First-principles data

At the r²SCAN molecular dynamics level, one impact of a neutral 5 eV F atom on bare TiN(100) (incident along the normal, on a line that passes 1.08 Å from N at the top and 1.12 Å from Ti 0.2 Å below the top, slab at 0 K) (remark: the total energy wasn't well conserved; one trajectory, not a mean) shows a max. recoil KE of any Ti slab atom of 2.63 eV and a max. recoil KE of any N slab atom of 1.61 eV.